Computed values

monoclinic Be1 Li2 O4 Ti1 (Pc, monoclinic); r²SCAN; formation energy from the elements: -2.84 eV per atom
tetragonal Ca1 Na2 O7 Ta2 (I4/mmm, tetragonal); r2SCAN+rVV10; formation energy from the elements: -2.96 eV per atom
hexagonal Gd1 H6 N3 (P63/m, hexagonal); r2SCAN+rVV10; formation energy from the elements: -0.59 eV per atom
ReO3-type AlF3; r²SCAN; formation energy from the elements: -3.85 eV per atom [experiment: AlF3 (R-3c): formation enthalpy = -361 kcal/mol (298 K)]
orthorhombic Cs1 Cu2 I3 (Cmcm, orthorhombic); r2SCAN+rVV10; formation energy from the elements: -0.73 eV per atom
tetragonal Ir4 La1 Mn2 Si2 (I4/mmm, tetragonal); r²SCAN; formation energy from the elements: -0.83 eV per atom
tetragonal Mn1 Na2 Ni1 P2 (P4/nmm, tetragonal); r²SCAN; formation energy from the elements: -0.61 eV per atom
trigonal Bi1 O6 Sb1 Sr1 (P312, trigonal); r²SCAN; formation energy from the elements: -1.78 eV per atom
Bi2ZnO6 (P42/mnm); r2SCAN+rVV10; formation energy from the elements: -1.12 eV per atom
triclinic Mg2 O6 Ru1 Sc1 (P1, triclinic); r²SCAN; formation energy from the elements: -2.52 eV per atom
cubic In2 Mg1 Se4 (Fd-3m, cubic); r2SCAN+rVV10; formation energy from the elements: -0.91 eV per atom
trigonal F6 Pb1 Sr2 (P-3m1, trigonal); r²SCAN; formation energy from the elements: -3.68 eV per atom
monoclinic Cl2 Cu1 (C2/m, monoclinic); GGA-PBE; formation energy from the elements: -0.56 eV per atom [experiment: Cl2 Cu1 (crII): formation enthalpy = -218 kJ/mol (298.15 K)]
monoclinic Al2 O6 Sc1 Y1 (C2/c, monoclinic); GGA-PBE; formation energy from the elements: -3.29 eV per atom
ilmenite-type AgSbO3; r²SCAN; formation energy from the elements: -1.13 eV per atom
tetragonal Cr1 O2 Sr1 (P4/mmm, tetragonal); HSE; formation energy from the elements: -2.43 eV per atom
Mn2VO4 (Cm); r²SCAN; formation energy from the elements: -2.21 eV per atom
monoclinic Fe4 Ni1 P1 (C2/m, monoclinic); r²SCAN; formation energy from the elements: -0.12 eV per atom
monoclinic Co2 O5 V1 (C2/c, monoclinic); HSE; formation energy from the elements: -1.83 eV per atom
hexagonal F6 Na2 Zr1 (P-62m, hexagonal); r²SCAN; formation energy from the elements: -3.63 eV per atom
monoclinic Co4 Ni1 Pt1 (C2/m, monoclinic); r²SCAN; formation energy from the elements: -0.02 eV per atom
tetragonal Be2 Mn2 P3 Rb1 (P4mm, tetragonal); r2SCAN+rVV10; formation energy from the elements: -0.51 eV per atom
tetragonal As1 Pd5 Tl1 (P4/mmm, tetragonal); GGA-PBE; formation energy from the elements: -0.34 eV per atom
orthorhombic Cu3 Pt2 Y1 (Imm2, orthorhombic); r²SCAN; formation energy from the elements: -0.59 eV per atom